{"formula": "WMo3S8", "sg": "P-6m2", "case": "+3.38% shear strain between [1-100] and [0001]", "xc": "PET-OMAD-S+D3(BJ) (machine-learned potential)", "strain-induced change in total energy [meV per atom]": 1.397, "shear stress [GPa]": 0.745}
{"formula": "Sc2RuPt", "sg": "P4/mmm, no. 123", "case": "+3% biaxial strain in the (100) plane, other dimensions held", "xc": "DFT (PBEsol)", "strain-induced change in total energy [meV per atom]": 32.46, "average in-plane stress (tensile positive) [GPa]": 9.829}
{"formula": "HfZrIn", "sg": "P4/nmm", "case": "-3.6% biaxial strain in the (110) plane, other dimensions held", "xc": "PET-OMat-S (machine-learned potential)", "strain-induced change in total energy [meV per atom]": 48.20, "average in-plane stress (tensile positive) [GPa]": -10.02}
{"formula": "L12 TiCo3", "case": "-3.6% biaxial strain in the (111) plane", "xc": "MACE-MPA-0 (machine-learned potential)", "strain-induced change in total energy [meV per atom]": 41.08, "average in-plane stress (tensile positive) [GPa]": -17.06}
{"formula": "α-selenium(IV) oxide", "case": "+1.5% shear strain between [110] and [001]", "xc": "SevenNet-0+D3(BJ) (machine-learned potential)", "strain-induced change in total energy [meV per atom]": -0.552, "shear stress [GPa]": -0.006}
{"formula": "HfZrS4", "sg": "P2/m", "case": "-2% uniaxial strain along [010]", "xc": "rVV10", "strain-induced change in total energy [meV per atom]": 3.799, "uniaxial stress (tension positive) [GPa]": -2.670}
{"formula": "InSbSeTe2", "sg": "C2/m, no. 12", "case": "+2% uniaxial strain along [010]", "xc": "HSE06+D3(BJ)", "strain-induced change in total energy [meV per atom]": 2.112, "uniaxial stress (tension positive) [GPa]": 1.204}
{"formula": "B1 calcia", "case": "+1.5% uniaxial strain along [110]", "xc": "PET-OMat-S+D3(BJ) (machine-learned potential)", "strain-induced change in total energy [meV per atom]": 1.696, "uniaxial stress (tension positive) [GPa]": 2.654}
{"formula": "Cu2ZnHfS4", "sg": "I-42m, no. 121", "case": "+1.6% biaxial strain in the (001) plane", "xc": "DFT (r2SCAN)", "strain-induced change in total energy [meV per atom]": 2.603, "average in-plane stress (tensile positive) [GPa]": 1.318}
{"formula": "MgHg4S4Se", "sg": "R3m", "case": "-0.8% biaxial strain in the (0001) plane", "xc": "DFT (r2SCAN)", "strain-induced change in total energy [meV per atom]": 0.941, "average in-plane stress (tensile positive) [GPa]": -0.727}
{"formula": "SrTiF6 (strontium fluorotitanate)", "sg": "R-3m, no. 166", "case": "-0.75% biaxial strain in the (0001) plane", "xc": "DFT (PBEsol)", "strain-induced change in total energy [meV per atom]": 0.611, "average in-plane stress (tensile positive) [GPa]": -1.047}
{"formula": "RbBe2F5", "sg": "C2", "case": "+4.5% shear strain between [010] and [100]", "xc": "DFT (r2SCAN)", "strain-induced change in total energy [meV per atom]": 1.801, "shear stress [GPa]": 0.915}
{"formula": "MAX-phase V2GaC", "case": "+3.6% uniaxial strain along [11-20], other dimensions held", "xc": "PET-OMat-S (machine-learned potential)", "strain-induced change in total energy [meV per atom]": 13.47, "uniaxial stress (tension positive) [GPa]": 9.500}
{"formula": "PbTe (lead(II) telluride)", "sg": "P63/mmc, no. 194", "case": "-2.4% biaxial strain in the (11-20) plane", "xc": "MACE-MPA-0 (machine-learned potential)", "strain-induced change in total energy [meV per atom]": 7.701, "average in-plane stress (tensile positive) [GPa]": -1.403}
{"formula": "orthorhombic NiGe", "sg": "Pnma", "case": "+3% uniaxial strain along [010], other dimensions held", "xc": "DFT (r2SCAN)", "remark": "doubtful", "strain-induced change in total energy [meV per atom]": 7.324}
{"formula": "rock-salt BaO", "sg": "Fm-3m", "case": "+0.5% biaxial strain in the (001) plane", "xc": "rigid-ion Morse (force field)", "strain-induced change in total energy [meV per atom]": 0.479, "average in-plane stress (tensile positive) [GPa]": 0.727}